Computed values

r2SCAN predicts that Ge:Ga (N_Ga = 10^20.41 cm⁻³, T_growth = 550 °C) (remark: an upper limit) has a log10(compensating charge concentration [cm^-3]) of 12.
HSE06 defect energies in mass action gives WS2:As ([As] = 10^19 cm⁻³, growth temperature 900 °C, anion share 0.1) (remark: an upper limit) a log10(compensating charge concentration [cm^-3]) of 12.